{"formula": "ZrTl2S3", "sg": "P21/m", "case": "hole transport", "xc": "HSE06+SOC", "Seebeck coefficient α for a doping density of 1e+18/cm³ at 600 K [μV K⁻¹]": 500, "Seebeck coefficient α for a doping density of 1e+19/cm³ at 600 K [μV K⁻¹]": 304, "Seebeck coefficient α for a doping density of 1e+20/cm³ at 600 K [μV K⁻¹]": 128, "Seebeck coefficient α for a doping density of 1e+21/cm³ at 600 K [μV K⁻¹]": 42}